{"formula": "NiPd₂Mn₂Co₃", "sg": "P-4m2, tetragonal", "xc": "MACE-MPA-0 (machine-learned potential)", "bulk modulus [GPa]": 144}
{"formula": "CoSc₂Mg₂", "sg": "I4/mmm, tetragonal", "xc": "PBEsol", "bulk modulus [GPa]": 56}
{"formula": "Sn₃AuRh₄", "sg": "P4/mmm, tetragonal", "xc": "PET-OMat-S (machine-learned potential)", "bulk modulus [GPa]": 154}
{"formula": "IrMn₂Cr", "sg": "Fm-3m, cubic", "xc": "PBEsol", "remark": "doubtful: the cell is unstable against strain in DFT", "bulk modulus [GPa]": 183}
{"formula": "KSbF₄", "sg": "C2, monoclinic", "xc": "PBEsol", "bulk modulus [GPa]": 19}
{"formula": "Au4Hg3", "sg": "Immm", "xc": "PBEsol", "bulk modulus [GPa]": 121}
{"formula": "ZnGa2GeN4", "sg": "I-42m", "xc": "N12", "bulk modulus [GPa]": 186}
{"formula": "Pd₂B", "sg": "I4/mcm, tetragonal", "case": "on the lattice of Co2B", "xc": "PBEsol", "bulk modulus [GPa]": 929}
{"formula": "BiPt₆Cr", "sg": "P4/mmm, tetragonal", "xc": "MACE-MPA-0 (machine-learned potential)", "bulk modulus [GPa]": 190}
{"formula": "AuY", "sg": "Cmcm, orthorhombic", "xc": "PET-OMat-S (machine-learned potential)", "bulk modulus [GPa]": 80}
{"formula": "Sn₂Sc₆C", "sg": "P-3m1, trigonal", "xc": "SevenNet-0 (machine-learned potential)", "bulk modulus [GPa]": 73}
{"formula": "Ni₇Rh", "sg": "Fm-3m, cubic", "xc": "PET-OMat-S (machine-learned potential)", "bulk modulus [GPa]": 200}